When an inhibitor layer of 1,2-ethanedithiol (bound by ethanedithiol → C2H5S2* + ½ H2) on bare Cu(111) surface (1.48 nm² supercell, coverage of 0.7 molecules/nm²) is calculated with r2SCAN+rVV10, the surface coverage θ from the molecules' van der Waals radii is 0.20, the diameter of the largest opening between the molecules is 9.1 Å and the ⟨z_top⟩ of the adsorbed molecules relative to the surface is 4.3 Å.